With r²SCAN ΔSCF, we obtain for the Ti_Zr-V_O complex in baddeleyite (ZrO2) (charge +2, on the O site with 3 Zr at 2.05 to 2.16 Å, atom: Zr with 6 O at 2.04 to 2.23 Å, 2.3 Å from the defect) (remark: such values missed their lab check, which had only other elements) a Zr 3d core-level binding energy shift from the defect-free crystal of 0.44 eV, a Zr 3d BE shift due to initial-state effects, relative to the perfect lattice of 0.44 eV and a screening contribution to the Zr 3d binding-energy shift with respect to the pristine crystal of 0.00 eV.